Calculated properties

We ran GGA-PBEsol on a (110) film of AlCu (about 8 Å thick, with Ir for the outermost Al) and found that its calculated band-gap energy is 0.00 eV. We ran GGA-PBE on the trigonal tellurium(0001) surface in P3$_{2}$21, trigonal (film thickness 21.8 Å) (remark: doubtful: it includes the strain energy of another functional's geometry) and found that its γ$_{surf}$ is 0.43 J m⁻². We ran GGA-PBEsol on a neutral Hf monovacancy in HfZrTi$_{2}$N$_{4}$ in R$\bar{3}$m, rhombohedral (simulation box of 32 atoms) and found that its D(E) averaged from about 0.4 eV below to about 0.4 eV above E$_{F}$ is 0.357 states/eV per atom. When N on the O site (next to 2 Hf) in hafnium zirconate in P$\bar{4}$m2, tetragonal (sublattice concentration 1/16) is calculated with GGA-PBE, the a-axis length is 3.636 Å, the c lattice constant is 5.228 Å, the mean distance between the dopant and its 2 nearest neighbours is 2.097 Å and the atomic volume change ΔΩ/Ω$_{0}$ is 0.723 %. We ran PET-OMat-S (machine-learned potential) on the CCOC(100) surface in I4/mmm, tetragonal (film thickness 9.6 Å) and found that its γ$_{surf}$ is 0.81 J m⁻². When the NiZnAl$_{4}$(100) surface in I422, tetragonal (film thickness 9.1 Å) is calculated with r2SCAN meta-GGA, the work function Φ is 4.23 eV. When Sr2HfZrO6 in I4/m is calculated with r2SCAN meta-GGA (remark: doubtful: it includes the strain energy of another functional's geometry), the excess enthalpy over a mechanical mixture of I4/mcm SrHfO$_{3}$ and I4/mcm SrZrO$_{3}$ is 0.176 meV/atom. We ran GGA-PBEsol on the IrMoO$_{5}$(110) surface in Amm2, orthorhombic (film thickness 4.1 Å) and found that its work function Φ is 6.34 eV. We ran PET-OMat-S (machine-learned potential) on a neutral N interstitial in Hf$_{3}$Ge$_{3}$N$_{8}$ in R3, rhombohedral (28-atom supercell, referenced to the pure elements) and found that its E$_{form}$ is 1.75 eV. We ran HSE06 hybrid DFT on a thin film exposing the (110) face of gallium(III) phosphide (thickness ≈ 8 Å, N substituted for the outermost P) and found that its calculated band-gap energy is 0.76 eV. When Pb on the Ga site in GaIn$_{2}$P$_{2}$As in P3m1, trigonal (sublattice concentration 1/4) is calculated with DFT-LDA, the calculated E$_{gap}$ (HOMO-LUMO) is 0.000 eV. When Zn substituting for Co in RhCoAl2 in P4/mmm (25% Zn) is calculated with PW91, the D(E) averaged from about 0.4 eV below to about 0.4 eV above E$_{F}$ is 0.430 states/eV per atom, the spin polarization near E$_{F}$ is 6.43 %, the net spin magnetisation per cell is 1.366 Bohr magnetons and the max. atomic spin moment m$_{s}$ is 0.484 Bohr magnetons.